Neutral Ga on the Y site (next to 4 Cu, 1 Ga and 3 Zn) in GaZnCu2Y4 (R-3m) (32-atom host supercell) was studied in PBEsol, where its density of states within about 0.4 eV of the Fermi level equals 0.804 states/eV per atom. Within HISS, the neutral Fe vacancy (7-fold site) in NiFe8Y3 (R-3m) (36-atom host supercell) (remark: doubtful: the cells may be in different spin or electronic states, so their differences needn't come from the stated change) is found to have a density of states within about 0.4 eV of the Fermi level of 0.361 states/eV per atom, a spin polarisation near the Fermi level of -16.09 % and a net spin moment of the cell of 56.6 μB. CuPd6Nb (P4/mmm) was studied in LDA, where its density of states within about 0.4 eV of the Fermi level equals 0.768 states/eV per atom. Within HSE06, Pb substituting for Ta (site 2 of 5) in NbTa11 (Cmmm) (4.55% Pb-doped) is found to have a density of states within about 0.4 eV of the Fermi level of 0.794 states/eV per atom.